Calculated properties

r²SCAN gives Ag2 As1 Mg2 O6 [C2/m, No. 12] a resistivity–mean free path product along the worst axis of 106 ×10⁻¹⁶ Ω m² and a transport spin polarization of -54 %.
r²SCAN gives ScTaRu2 [Pmma] a mean Bader atomic volume of scandium of 9.8 Å³, a mean Bader atomic volume of tantalum of 13.4 Å³ and a mean Bader atomic volume of ruthenium of 20.4 Å³.
r²SCAN gives Na6 O5 Zr1 [I4mm, No. 107] an electron eff. mass (ab plane) of 0.47 m0 and an electron m* (∥ c) of 0.50 m0.
r2SCAN+rVV10 gives C16H17NO5S [P-1] a nitrogen electric field gradient (Vzz) of -8.56 ×10²¹ V/m², a (Vxx − Vyy)/Vzz at the N site of 0.15, a N quadrupolar coupling constant CQ (absolute value) of 4.23 MHz, a highest NQR transition frequency for N of 3.33 MHz, a sulfur electric field gradient (Vzz) of -18.9 ×10²¹ V/m² and a (Vxx − Vyy)/Vzz at the S site of 0.29.
r2SCAN+U predicts that Cr2AsO6 [P42/mnm] has a mean Bader atomic volume of chromium of 7.1 Å³, a mean Bader atomic volume of arsenic of 5.9 Å³ and a mean Bader atomic volume of oxygen of 10.8 Å³.
r2SCAN+rVV10 shifted to the HSE06 gap predicts that C18H24N10O12Zn [P-1, No. 2] has a real part of the refractive index at 589 nm with the electric field 24° off the b axis of 1.51, a refractive index n at 40° from [100] (λ = 589 nm) of 1.85 and a 589 nm refractive index for polarization 36° off the c-axis of 2.04.
r2SCAN+U gives F6 K3 Ti1 [P-1, No. 2] a number of electrons in occupied 3p states per K atom of 6.0, an occupied K 3p band centre relative to the VBM of -14.04 eV, a number of electrons in occupied 3d states per Ti atom of 2.0, an occupied Ti 3d band centre relative to the VBM of -3.67 eV, a number of electrons in occupied 2p states per F atom of 5.7 and an occupied F 2p band centre relative to the VBM of -5.57 eV.
r2SCAN+rVV10 gives Br4 Tl2 Zn1 [P2_1/m, No. 11] a mean net atomic charge of Tl from Bader analysis of 0.72 e, a mean net atomic charge of Zn from Bader analysis of 1.00 e and a mean net atomic charge of Br from Bader analysis of -0.61 e.
r²SCAN predicts that Ge1 N2 Ti4 Zn1 [P-6m2, No. 187] has a Ti 3d partial density of states at the Fermi level per eV per Ti atom of 0.83, a Zn 3d partial density of states at the Fermi level per eV per Zn atom of 0.025, a Ge 4s partial density of states at the Fermi level per eV per Ge atom of 0.031, a Ge 4p partial density of states at the Fermi level per eV per Ge atom of 0.27 and a N 2p partial density of states at the Fermi level per eV per N atom of 0.058.
r²SCAN predicts that Al3 Cu2 Hf2 Ir1 Zr1 [Amm2, No. 38] has a mean Bader atomic volume of hafnium of 14.8 Å³, a mean Bader atomic volume of zirconium of 14.6 Å³, a mean Bader atomic volume of iridium of 33.1 Å³, a mean Bader atomic volume of copper of 22.8 Å³ and a mean Bader atomic volume of aluminum of 8.8 Å³.
r²SCAN predicts that Cl1 In1 O3 Ra2 [P4/nmm, No. 129] has a number of electrons in occupied 5s states per In atom of 0.6, an occupied In 5s band centre relative to the VBM of -4.73 eV, a number of electrons in occupied 5p states per In atom of 0.8, an occupied In 5p band centre relative to the VBM of -2.73 eV, a number of electrons in occupied 2p states per O atom of 5.2 and an occupied O 2p band centre relative to the VBM of -1.24 eV.
r2SCAN+U predicts that CoU2O6 [P321] has an abs(m_spin) on Co (SOC) of 2.61 Bohr magnetons, an abs(m_spin) on U (SOC) of 0.87 Bohr magnetons and a total spin moment (SOC included) of 1.00 μB per formula unit.